First-principles data

crystal & space group & system & method & calculated band gap [eV] \\
\hline
intermetallic TaPtCuZn & F-43m & - & DFT-HSE06 & 0.00 \\
SrCaSn2N4 & P4mm & - & DFT (LDA) & 0.61 \\
Ba$_{4}$S$_{3}$Te & Pmmm & - & r²SCAN50 & 4.86 \\
TiSiC$_{2}$ & P-4m2 & under uniaxial strain of +2% in the [001] direction & evGW0@r²SCAN & 0.89 \\